* YNbCo2Ge2Si2 in Immm: r2SCAN crystallographic density Dx 6.75 g cm⁻³, signed distance to the hull of all other phases (positive above) 132 meV/atom, cohesion energy 5.14 eV atom⁻¹, DOS at EF 0.41 per eV per atom
* CaMgIn intermetallic in P-62m: PBEsol crystallographic density Dx 3.80 g cm⁻³, DOS at EF 0.25 per eV per atom